We ran B1WC on Ge₂MgSSe₂ (P3̄m1, #164) and found that its calculated band gap is 0.98 eV.
When PbGe₂SSe₂ (Imm2, #44) is calculated with PBEsol, the calculated band gap is 0.00 eV.
When Sc₂PtAl₄Pb₂ (I4/mmm, #139) (on the lattice of Sc2PtAl4Ge2) is calculated with r²SCAN, the calculated band gap is 0.00 eV.
Measurements on Cu2GeSe3 (Imm2) find a band gap of 0.8 eV (thermal gap). We ran HSE12 on Cu2GeSe3 (Cm) and found that its calculated band gap is 0.00 eV.
When Cu2GeSeS2 (Cc) is calculated with HSE06, the calculated band gap is 0.99 eV.
When Ba₂CaSb₂ (P3̄m1, #164) (on the lattice of Ba2SrSb2) is calculated with HSE12, the calculated band gap is 0.96 eV.
We ran HSE06 on WMoTe4 (Amm2) and found that its calculated band gap is 1.39 eV.
When La₂Pd₄Pt₂Al (C2/m, #12) (+3.6% uniaxial strain along [001]) is calculated with HSE06, the calculated band gap is 0.00 eV.
When In₄GaB₂P₇ (Imm2, #44) (+3% biaxial strain in the (010) plane) is calculated with LDA, the calculated band gap is 0.29 eV.
When PbNiBiF (P4/nmm, #129) (+0.75% uniaxial strain along [001]) is calculated with WC, the calculated band gap is 0.00 eV.
We ran HSE06 on TaAg₂ (Immm, #71) and found that its calculated band gap is 0.00 eV.
We ran OFR2 on NiGaF₆ (R3̄, #148) (spins ferromagnetic) (remark: doubtful: the cells may be in different spin or electronic states, so their differences needn't come from the stated change) and found that its calculated band gap is 0.00 eV.
We ran PBE0 on MgGaSiN3 (Cc) (+2% biaxial strain in the (001) plane) and found that its calculated band gap is 5.38 eV.
We ran HSE06 on Ti3O (P-31c) and found that its calculated band gap is 0.00 eV.
We ran HSE06+D3(BJ) on C₄H₈N₃O₄As (P1, #1) (at 1 GPa) and found that its calculated band gap is 4.54 eV.
When LiNGeO (R3̄, #148) is calculated with HSE06, the calculated band gap is 2.53 eV.